Rb2CaMgSb2 (P-4m2, no. 115)
functional: evGW0@r2SCAN
theoretical band gap Eg: 2.22 eV

Mg2PbCl6 (P-31m, no. 162), under biaxial strain of +3% in the (0001) plane
functional: TM
effective mass of electrons: 0.90 m_0

Ba2SrAl2SnS9 (P-3m1, no. 164)
functional: N12
density of electronic states g(E) within roughly 0.4 eV on either side of the Fermi level: 0.539 states/eV per atom

Sn3SeTe2 (I4/mmm, no. 139), +1% [001] uniaxial strain
functional: PET-MAD-S 1.6 (machine-learned potential)
mean atomic volume: 31.2 A^3/atom

ordered Mg0.2Cd0.4Hg0.4S (R3m, no. 160)
functional: r2SCAN meta-GGA
mean atomic volume: 25.1 A^3/atom

CdMnS2 (R3m, no. 160)
functional: SevenNet-0+D3(BJ) (machine-learned potential)
remark: not the ground state
formation energy: -0.66 eV atom⁻¹

ordered PbCdS0.5Se1.5 (Cm, no. 8), under an applied pressure of 4.5 GPa
functional: GGA-PBEsol
mean atomic volume: 23.0 A^3/atom

Ti4CoCu8Al3 (P4/mmm, no. 123), under an applied pressure of 8 GPa
functional: GGA-PBEsol
mean atomic volume: 12.5 A^3/atom

CrAl2 (Pnma, no. 62), AFM, alternating (010) planes
functional: GGA-PBEsol
mean atomic volume: 13.9 A^3/atom

Ru2NiSn3 (Cmmm, no. 65)
functional: vdW-DF-cx
density of electronic states g(E) within roughly 0.2 eV on either side of the Fermi level: 0.662 states/eV per atom

CsIF2 (R-3m, no. 166)
functional: HSE06 hybrid DFT
theoretical smallest valence-to-conduction band gap at the same k-point: 3.941 eV

Rh2Cu2Zn (R-3m, no. 166)
functional: GGA-PBEsol
wavenumber of the lowest-lying optical phonon at the Brillouin zone centre (negative if imaginary): 69.45 cm⁻¹

W3VMn8 (P3m1, no. 156)
functional: GGA-PBEsol
theoretical band gap Eg: 0.00 eV

BiNb2Te3 (P-3m1, no. 164)
functional: SCAN+rVV10
formation energy: 0.06 eV atom⁻¹

PdGeSe4 (P2/m, no. 10)
functional: r2SCAN+D3(BJ)
formation energy: -0.27 eV atom⁻¹

La2CoPtGa4Al8 (I4/mmm, no. 139)
functional: r2SCAN+rVV10
formation energy: -0.67 eV atom⁻¹

C7H4I2Se (P21/m, no. 11)
functional: MS-PBEl
remark: doubtful
directionally averaged hole effective mass (harmonic mean): 1.562 m_0

TiV5Cr2 (I4/mmm, no. 139)
functional: GGA-PBEsol
remark: doubtful
modulus of rigidity (Hill average): 37.32 GPa
VRH Poisson's ratio: 0.412

HfRu2Cu (P4/mmm)
functional: HSE06 hybrid DFT
remark: doubtful: it includes the strain energy of another functional's geometry
formation energy: -0.26 eV atom⁻¹

ZrSnSSe3, ultrathin sheet
functional: r2SCAN meta-GGA
formation energy: -0.97 eV atom⁻¹

Ti2TaSiGe5 (C2, no. 5)
functional: rev-vdW-DF2
remark: doubtful: it includes the strain energy of another functional's geometry
formation energy: -0.33 eV atom⁻¹

TiFe2Al (P4/mmm, no. 123)
functional: LDA+SOC
magnetic moment per atom: 0.08 μB/atom
experiment: TiFe2Al (phase not stated): saturation moment per atom 0.0275 μB (4.2 K)

CuMoFe2Pt4 (P4/mmm, no. 123), under biaxial strain of +1.5% in the (001) plane
functional: EAM (force field)
mean atomic volume: 13.6 A^3/atom

C5H5FIN (P21/m, no. 11)
functional: r2SCAN+D4
effective mass of electrons: 2.36 m_0